compound; symmetry; system; functional; remark; magnetization M [μB per atom]
TiCo; Pm-3m; -1.2% uniaxial strain along [111]; LDA (VWN); doubtful; 0.00